Simulation summary

We ran hybrid DFT (HSE06) on a Cd_Si center in diamond cubic Si (Fd-3m) (charge -1, spin 1/2, about Cs symmetry, nucleus: Si with 4 Si at 2.35 to 2.36 Å, 3.72 Å from the atom with the most spin) (remark: sensitive to the k-mesh; the isotropic part lacks core polarization) and found that its weakest principal silicon-29 hyperfine coupling is -14.2 MHz, its ²⁹Si A-tensor principal component of second-largest magnitude is -14.8 MHz and its ²⁹Si principal hyperfine coupling constant of largest magnitude is -27.7 MHz.